Simulation summary

We ran DLPNO-CCSD(T)/CBS//B3LYP-D4 plus ωB97M-V/SMD solvation on F⁻ attack on a Si(OSiH3)F2-OSiH3 cluster representing SiO2 with Si–O bond rupture in aqueous medium (2 extra explicit H2O, [etchant] = 1 M, second alternative to the lowest path found, associative) (remark: this method missed its lab check; rough, as a constrained structure stands in for a saddle) and found that its maximum Gibbs energy rise from the reactants or any minimum to a later transition state at 25 °C is 77.5 kJ mol⁻¹.

When the etch step (*Si)3SiCl + H2O(g) → (*Si)3Si(OH) + HCl(g) (H2O replacing Cl) on Si(111) surface with each topmost Si atom bonded to one Cl atom (periodic slab with a lateral area of 1.15 nm²) is calculated with r²SCAN+rVV10 (remark: not checked against measurements), the adsorption energy E_ads before reaction (negative = exothermic) is -0.14 eV, the ΔE_rxn with reactants and products at infinite separation is 0.10 eV, the reaction energy from separated reactants to adsorbed products is -0.17 eV and the desorption energy E_des of the volatile product is 0.26 eV.

When atomic N adsorbed on α-cristobalite SiO2(101) with 4.9 Si-H per nm² (θ = 0.61 nm⁻²) is calculated with r²SCAN+rVV10 (remark: at best metastable, as a reacted form is lower in r2SCAN+rVV10; a bond of the surface opens), the energy cost of deforming the surface to its adsorbed geometry is 3.82 eV, the adsorbate-surface interaction energy E_int at the adsorbed geometry is -4.15 eV, the nonlocal vdW term of the adsorption energy is -0.08 eV, the ΔZPVE upon adsorption is 0.10 eV and the highest normal-mode wavenumber of the adsorbate in the harmonic approximation is 1045 cm⁻¹.

We ran HSE06 on r²SCAN geometries on an O atom (bonded to 1 Ga and 2 Zn; 3.56 Å from the defect) at interstitial H (charge -1; as a hydroxyl; nearest metals Ga at 2.3 Å, Zn at 2.4 Å, Zn at 2.6 Å, Zn at 2.7 Å and Zn at 2.9 Å) in amorphous Ga-Zn oxide (Ga:Zn = 1:1) (remark: such values missed their lab check; a learned potential made the glass; metals trap two of the electrons) and found that its C_Q (e²qQ/h) of ¹⁷O is 3.64 MHz.

We ran DFT-HSE06 on S migration by the vacancy mechanism in rutile GeO2 [P42/mnm] (path: the lowest for long-range travel within one plane, on O's site, paired with a vacancy of O, charge +2) (remark: a rival form or path lies close; not checked against measurements) and found that its migration volume (positive if pressure raises the barrier) is 2.9 Å3, its strain derivative of the migration barrier for biaxial strain in the (001) plane (tensile positive) is -49 meV/%, its min. dE_m/dε over orientations (uniaxial stress ∥ [100], tensile ε > 0) is -39 meV/% and its upper limit over orientations of the slope of hopping barrier versus tensile strain, uniaxial loading along [100] is 12 meV/%.

We ran ωB97M-V/SMD//B3LYP-D4 on the aqueous cleavage of the Sn-O bond of Sn(OH)3-OZn(OH)(H2O)2 (a cluster model of an oxide of In, Ga, Zn or Sn, such as IGZO or ITO) by oxalic acid (3 extra explicit H2O, [etchant] = 1 M, incoming ligand coordinates to the metal first) (remark: this method missed its lab check; includes the metal's uptake of water; the metal may hold too few waters; forms with a further bridge, which can be much lower, were left out) and found that its G_rel of the product complex (25 °C, reference: infinitely separated reactants) is -175.0 kJ mol⁻¹.

We ran r²SCAN+rVV10 on r²SCAN geometries on the recoil ejection of Cl from the surface of reconstructed amorphous InGaZnO4 with OH, plus 3.4 HCl per nm² (outermost Cl atom with 1 Cl-Zn bond to the surface, recoil along the outward surface normal, 1.16 nm² cell, 0 K) (remark: not checked against measurements; a learned potential made the glass) and found that its vertical dissociation energy for removing a neutral chlorine atom at fixed geometry is 4.63 eV.

We ran DFT-r2SCAN on GaN [No. 216] (pure shear stress on the (111) plane in the [11-2] direction) and found that its shear component of the Cauchy stress at an imposed shear strain of 1.4% is 1.12 GPa, its shear component of the Cauchy stress at an imposed shear strain of 3.5% is 2.67 GPa, its shear component of the Cauchy stress at an imposed shear strain of 7% is 4.92 GPa, its shear component of the Cauchy stress at an imposed shear strain of 10.5% is 6.84 GPa, its shear component of the Cauchy stress at an imposed shear strain of 14% is 8.45 GPa and its shear component of the Cauchy stress at an imposed shear strain of 17.5% is 9.83 GPa.

When the reaction of adsorbed CoCl2 with adsorbed hydrogen to form adsorbed CoCl and adsorbed HCl on Co/Si-terminated CoSi(100) carrying 15.4 preadsorbed H atoms per nm² (simulation cell of 1.17 nm² in the surface plane) is calculated with harmonic transition-state theory on rev-vdW-DF2 (remark: this method missed its lab check on clean surfaces' barriers; no saddle, and the path may rise further), the common logarithm of the rate constant of the forward reaction in s⁻¹ per site, at 200 °C and unit coverages is -1.7, the common logarithm of the rate constant of the forward reaction in s⁻¹ per site, at 300 °C and unit coverages is 1.1 and the common logarithm of the rate constant of the forward reaction in s⁻¹ per site, at 400 °C and unit coverages is 3.0.

We ran r²SCAN ΔSCF on r²SCAN+rVV10 geometries on a C atom (bonded to 3 H and Al, and to Ta of the surface) of intact adsorbed AlMe2Cl on bare cubic TaN(100), distorted (coverage 0.65 per nm²) (remark: not checked against measurements; the thin slab distorts; the surface is metastable, as it has a lower form; the slab is probably too thin, so it may be 0.4 eV off) and found that its C 1s CLS (reference: C bonded to 3 H and Al in AlMe2Cl gas, WF of the adsorbate-free surface added) is -1.98 eV, its initial-state part of the C 1s shift (relative to C bonded to 3 H and Al in gaseous AlMe2Cl, after adding the adsorbate-free surface's work function) is 0.31 eV and its final-state (screening) part of the C 1s shift (relative to C bonded to 3 H and Al in gaseous AlMe2Cl, after adding the adsorbate-free surface's work function) is -2.29 eV.

We ran rev-vdW-DF2 on HfSSe/SnS2 heterobilayer (top/bottom) in AbC/CaB stacking, upper layer S-Hf-Se bottom to top (site letters run upward, cations lowercase and anions uppercase, layers constrained to equal in-plane lattice constants) (remark: not checked against measurements; sensitive to the choice of valence shells) and found that its total energy referenced to the AbC AbC stacking order is 77.46 meV per unit cell and its interlayer distance between facing atomic planes is 3.568 Å.

When the Li-N pair (LiGa–NO) in beta-Ga2O3 (charge 0, spin 1/2, on the O site with 3 Ga at a mean 1.91 Å and the Ga site with 6 O at a mean 2.00 Å, about C1 symmetry, nucleus: Li with 5 O at 1.94 to 2.22 Å, part of the defect, 2.98 Å from the atom with the most spin) is calculated with PBEsol on HSE06 geometries, the ⁷Li Fermi contact coupling A_iso is -0.10 MHz, the ⁷Li dipolar hyperfine coupling T (A∥ = a_iso + 2T) is 1.03 MHz, the ⁷Li quadrupolar coupling constant CQ is -0.15 MHz and the net spin within the atom's Voronoi cell is 0.005 electrons.

When the reaction Zr-O + NH3 → Zr-NH2 + H-O of one molecule with one Zr-O bond in amorphous Zr2Al2O7 (at one 2.17 Å bond picked as typical, with the attacked Zr bonded to 7 O, and the leaving O to 1 Al and 2 Zr at angles of 97° and 107° to the bond) is calculated with PBE0-D3(BJ) on r²SCAN+rVV10 geometries (remark: not checked against measurements; a learned potential made the glass; other bonds change too; the search is unsure in glasses with a metal), the reactant complex energy with respect to the isolated molecule and the empty glass is 1.29 eV.

When polar orthorhombic HfO2 (space group Pca2_1) with 6.25% of the cations replaced by Y and 6.25% by Nb (film constrained in plane to the (001) net of the polar phase, biaxially strained by +2%, own lowest-energy orientation, alloy modeled by one Hf28Y2Nb2O64 SQS) is calculated with HSE06 on r²SCAN+rVV10 geometries (remark: not checked against measurements), the total energy relative to the ferroelectric orthorhombic (Pca2_1) film is -10.0 meV per formula unit.

We ran binary-encounter-Bethe (BEB) theory on G0W0 levels//ωB97X-D3(BJ) on gaseous TiCl3I (name: trichloroiodotitanium) (remark: not checked against measurements) and found that its total electron impact ionisation cross-section at 100 eV is 17.6 Å², its total electron impact ionisation cross-section at 200 eV is 13.5 Å², its total electron impact ionisation cross-section at 500 eV is 7.69 Å² and its total electron impact ionisation cross-section at 1000 eV is 4.61 Å².

When an In atom (bonded to 5 O; 3.57 Å from the defect) at interstitial H (charge -1; as a hydroxyl; nearest metals Zn at 2.4 Å, Zn at 2.5 Å, In at 2.7 Å, In at 2.8 Å and In at 3.0 Å) in amorphous InZnO_x (In/Zn = 2/1) is calculated with HSE06 on r²SCAN geometries (remark: such values missed their lab check, which had only other elements; a learned potential made the glass; metals trap two of the electrons, and in HSE06 such forms are almost never as stable as charge +1; includes a lasting rearrangement of the glass), the ¹¹⁵In nuclear quadrupole coupling constant (C_Q) is 332 MHz.